DFT results

| crystal | symmetry | system | functional | remark | energy of substitution [eV] |
|---|---|---|---|---|---|
| Al7P2AsSb4 | No. 160 | substitutional Si impurity at the Sb site (Si_Sb) (site 1 of 4), 1 out of 16 | DFT (LDA) | doubtful: it includes the strain energy of another functional's geometry | 0.9 |
| InZnLa | No. 186 | substitutional Hg impurity at the In site (Hg_In), 1 out of 8 | PET-OMat-S (machine-learned potential) | - | 0.2 |
| ZnCd2MgTe4 | No. 1 | substitutional Ag impurity at the Mg site (Ag_Mg), 1 out of 4 | DFT (LDA) | doubtful: it includes the strain energy of another functional's geometry | 2.1 |
| monoclinic yttrium oxide | - | substitutional Ta impurity at the Y site (Ta_Y) (site 2 of 3), 1 out of 18 | PET-OMat-S+D3(BJ) (machine-learned potential) | - | 4.7 |
| rhombohedral double perovskite TaBiBa2O6 | - | substitutional Al impurity at the Ta site (Al_Ta), 1 out of 4 | DFT-HSE06 | doubtful: it includes the strain energy of another functional's geometry | 4.3 |
| B13C2 | No. 166 | substitutional O impurity at the B site (O_B) (next to 5 B and 1 C), 1 out of 52 | BEEF-vdW | doubtful: it includes the strain energy of another functional's geometry | 0.1 |
| GaCu3Mg2 | No. 194 | substitutional Li impurity at the Ga site (Li_Ga), 1 out of 6 | DFT-r2SCAN | - | 1.0 |
| In2Hf | No. 123 | substitutional Ge impurity at the In site (Ge_In), 1 out of 16 | r2SCAN+D3(BJ)-ATM+SOC | doubtful: it includes the strain energy of another functional's geometry | -0.2 |
| Al4NiPtIr2 | No. 99 | substitutional Co impurity at the Ir site (Co_Ir) (8-fold site), 1 out of 8 | r2SCAN+rVV10 | - | 1.0 |
| β-Ga2Se3 | Cc | Co substituting for Ga (site 2 of 2), 1 in 12 | DFT-HSE06 | doubtful: it includes the strain energy of another functional's geometry | 1.0 |
| CaAgZn4 | F-43m | Sr substituting for Ca, 1 in 4 | DFT-r2SCAN | - | 0.5 |
| ScTiPd6 | P4/mmm | Au substituting for Pd (next to 8 Pd and 4 Ti), 1 in 24 | DFT-HSE06 | doubtful | 0.1 |